Simulation summary

Compound; Space group; System; Theory; Change in volume [%]
Ca2N (dicalcium nitride); R-3m; at a pressure of 4.5 GPa; PBE; -10.47
layered lithium niobite; -; at a pressure of 4.5 GPa; r²SCAN; -2.652
NiCo3Si8; R-3m; at a pressure of 10 GPa; PBE; -4.969
GeSb2S2Te2; R3m; at 6 GPa; rev-vdW-DF2; -10.24